According to r²SCAN, KCdAs (100) [No. 129] (4.5 Å slab) has a computed band-gap energy of 0.82 eV.
When HgS (trigonal) is measured, the band gap is 2.0 eV (approximate value). According to HSE06, wurtzite HgS [No. 186] has a computed band-gap energy of 0.46 eV.
According to BLYP, LaPdBi₂ [No. 129] has a computed band-gap energy of 0.00 eV.
According to HSE06, CaFePC [No. 129] has a computed band-gap energy of 0.00 eV.
As measured, bulk InS (β, orthorhombic, Pnnm) has a band gap of 2.07 eV (indirect). According to rVV10, an ultrathin sheet of InS [No. 166] (layer count 3) has a computed band-gap energy of 0.78 eV.
At the HSE06 level, NiAu₂Sn₄ (110) [No. 12] (7.7 Å slab) shows a computed band-gap energy of 0.00 eV.
At the HSE06 level, Ti₅InBi₂ (100) [No. 140] (10.6 Å slab) shows a computed band-gap energy of 0.00 eV.
At the HSE06 level, Ra2Bi3SbO12 [C2] shows a computed band-gap energy of 2.78 eV.